formula  space group  case  functional  contrast of the reflectance between polarisations at 555 nm [points]
cubic perovskite SrCuO$_3$  -  -  DFT-r2SCAN  0
KBa5Bi6O18  P3  -  DFT-r2SCAN  1
Mg$_{12}$GaP$_3$N$_4$  P4/mmm, no. 123  -  DFT-r2SCAN  6
strontium hafnium nitride (SrHf$_2$N$_3$)  P-3m1, no. 164  -  DFT-r2SCAN  4
cesium gallium arsenide (Cs$_7$GaAs$_2$)  Immm, no. 71  wavelength: 555, thickness: 200  DFT-r2SCAN  7
ScZr6N8  Fm-3m  -  DFT-r2SCAN  0
Ti$_7$O$_9$N$_2$  C2/m, no. 12  wavelength: 555, thickness: 200  DFT-r2SCAN  3
Al2WCN2  R3m, #160  -  DFT-r2SCAN  10